Calculated properties

diffusion of the interstitial C along the Σ3 (112)[1-10] symmetric tilt grain boundary in CsCl-type NiAl by r²SCAN (remark: not checked against measurements) -> segregation energy relative to the same defect in bulk NiAl (negative = favourable) -1.16 eV